Simulation summary

At the ωB97M-V/SMD//B3LYP-D4 level, the second transition state in the aqueous cleavage of the Si-H bond of SiH(SiH3)2-H (a cluster model of silicon) by HF (4 further explicit waters, etchant at 1 mol/L, associative path; at this point: Si-H breaks and 2 H transfers) shows a Wiberg bond order (WBO) of the silicon–hydrogen bond to the leaving group of 0.42, a q_IAO(central Si) of 0.55 e and a leaving H atom charge (IAO) of -0.29 e.
According to ωB97M-V/SMD//B3LYP-D4, the first transition state in the aqueous cleavage of the Si-H bond of Si(SiH3)2(OH)-H (a cluster model of silicon) by HF with H3O⁺ (3 further explicit waters, etchant at 1 mol/L, its parts already together, associative path; at this point: Si-F forms and 2 H transfers) has a Wiberg bond order (WBO) of the silicon–hydrogen bond to the leaving group of 0.93, a q_IAO(central Si) of 0.59 e, a leaving H atom charge (IAO) of -0.13 e and a Si-F Wiberg bond order (forming bond) of 0.15.
At the ωB97M-V/SMD//B3LYP-D4 level, the transition state in the aqueous oxidation of the Si-H bond of SiH-H on an edge of a ten-atom cage cut from silicon and capped with H, as on a (100) face (a cluster model of silicon) by H2O2 with HF (3 further explicit waters, etchant at 1 mol/L, its parts already together, one-step oxidation; at this point: Si-O forms, H-O forms, Si-H breaks, O-O breaks and 4 H transfers) shows a Wiberg bond order (WBO) of the silicon–hydrogen bond to the leaving group of 0.71, a q_IAO(central Si) of 0.53 e, a leaving H atom charge (IAO) of -0.12 e and a Si-O Wiberg bond order (forming bond) of 0.39.
According to ωB97M-V/SMD//B3LYP-D4, the intermediate in the aqueous oxidation of the Si-H bond of SiH(SiH3)(OH)-H (a cluster model of silicon) by HO2⁻ (3 further explicit waters, etchant at 1 mol/L, multistep oxidation; at this point: adduct) has a Wiberg bond order (WBO) of the silicon–hydrogen bond to the leaving group of 0.86, a q_IAO(central Si) of 0.87 e and a leaving H atom charge (IAO) of -0.21 e.
According to ωB97M-V/SMD//B3LYP-D4, the first transition state in the aqueous cleavage of the Si-H bond of Si(SiH3)(OH)2-H (a cluster model of silicon) by water (helped by H3PO4) (3 further explicit waters, etchant at 1 mol/L, associative path; at this point: Si-O forms and H transfer) has a Wiberg bond order (WBO) of the silicon–hydrogen bond to the leaving group of 0.86, a q_IAO(central Si) of 1.23 e, a leaving H atom charge (IAO) of -0.21 e and a Si-O Wiberg bond order (forming bond) of 0.36.
At the ωB97M-V/SMD//B3LYP-D4 level, the first transition state in the aqueous oxidation of the Si-H bond of SiH-H on an edge of a ten-atom cage cut from silicon and capped with H, as on a (100) face (a cluster model of silicon) by H2O2 with NH3 (3 further explicit waters, etchant at 1 mol/L, its parts already together, multistep oxidation; at this point: Si-O forms) shows a Wiberg bond order (WBO) of the silicon–hydrogen bond to the leaving group of 0.93, a q_IAO(central Si) of 0.34 e, a leaving H atom charge (IAO) of -0.13 e and a Si-O Wiberg bond order (forming bond) of 0.12.
According to ωB97M-V/SMD//B3LYP-D4, the third transition state in the aqueous cleavage of the Si-H bond of SiH2(NH2)-H (a cluster model of hydrogen-rich nitride or polysilazane) by OH⁻ (3 further explicit waters, etchant at 1 mol/L, associative path; at this point: Si-O forms) has a Wiberg bond order (WBO) of the silicon–hydrogen bond to the leaving group of 0.84, a q_IAO(central Si) of 1.00 e, a leaving H atom charge (IAO) of -0.24 e and a Si-O Wiberg bond order (forming bond) of 0.14.